Simulation summary

Task: estimate the DFT-PBEsol result for LaTiIr2Ga (I-4m2, No. 119).
Answer: second-order elastic constant C33 212.3 GPa, second-order elastic constant C44 12.98 GPa, direction-averaged Drude plasma frequency 3.459 eV, ab-plane unscreened plasma frequency 3.849 eV, free-carrier plasma energy in the c direction 2.503 eV and ⟨ρλ⟩ (orientational average) 14.84 10⁻¹⁶ Ω m²

Q: What does PBE0-1/3 give for rocksaline MgMoN2 ([0001]–[11-20] shear strain: +6.75%)?
A: The theoretical energy band gap is 2.29 eV.

Task: estimate the DFT-PBEsol result for BVO4 (I-4, No. 82) (remark: without LO-TO splitting).
Answer: top zone-centre optical mode 1081 cm⁻¹

Task: estimate the MACE-MPA-0+D3(BJ) (machine-learned potential) result for Ba2Ca2Zn2BiAs3 (Cm, No. 8).
Answer: heat of formation -0.90 eV per atom